{"compound": "NiNb2O6", "space_group": "P321", "method": "r2SCAN+U", "second-order elastic constant C11 [GPa]": 301, "second-order elastic constant C12 [GPa]": 128, "second-order elastic constant C13 [GPa]": 153, "second-order elastic constant C33 [GPa]": 324, "second-order elastic constant C44 [GPa]": 111, "second-order elastic constant C14 [GPa]": 0.4}
{"compound": "Ba2AgAu3Al4", "space_group": "P-4m2", "method": "r²SCAN", "second-order elastic constant C11 [GPa]": 119, "second-order elastic constant C12 [GPa]": 32.1, "second-order elastic constant C13 [GPa]": 60.9, "second-order elastic constant C33 [GPa]": 81.8, "second-order elastic constant C44 [GPa]": 25.5, "second-order elastic constant C66 [GPa]": 12.3}
{"compound": "KBiP2S7", "space_group": "P2_1/c", "method": "r2SCAN+rVV10", "second-order elastic constant C11 [GPa]": 40.3, "second-order elastic constant C12 [GPa]": 16.4, "second-order elastic constant C13 [GPa]": 17.5, "second-order elastic constant C22 [GPa]": 36.7, "second-order elastic constant C23 [GPa]": 14.2, "second-order elastic constant C33 [GPa]": 55.8}
{"compound": "La3Ti2N6", "space_group": "I4/mmm", "method": "r²SCAN", "second-order elastic constant C11 [GPa]": 268, "second-order elastic constant C12 [GPa]": 129, "second-order elastic constant C13 [GPa]": 98.5, "second-order elastic constant C33 [GPa]": 280, "second-order elastic constant C44 [GPa]": 75.0, "second-order elastic constant C66 [GPa]": 77.4}